Calculated properties

La12Ni6Sn (Im-3) by r2SCAN meta-GGA -> interband ε2 (3 eV) 13, interband ε2 (5 eV) 5.8
Ca-Y-Ag-Zn compound CaYAgZn (P4mm) by r2SCAN meta-GGA -> interband ε2 (0.5 eV) 108, interband ε2 (0.75 eV) 47, interband ε2 (1 eV) 35, interband ε2 (1.25 eV) 21, interband ε2 (1.5 eV) 11, interband ε2 (2 eV) 6.9
GeSe3Te2Y6 (C2/m) by r2SCAN+rVV10 -> interband ε2 (0.5 eV) 56, interband ε2 (0.75 eV) 28, interband ε2 (1 eV) 11, interband ε2 (1.25 eV) 5.7, interband ε2 (1.5 eV) 3.8, interband ε2 (2 eV) 4.7
La-Rh-Au compound La3Rh8Au (R-3m) by r2SCAN meta-GGA -> interband ε2 (0.5 eV) 78, interband ε2 (0.75 eV) 50, interband ε2 (1 eV) 44, interband ε2 (1.25 eV) 47, interband ε2 (1.5 eV) 47, interband ε2 (2 eV) 28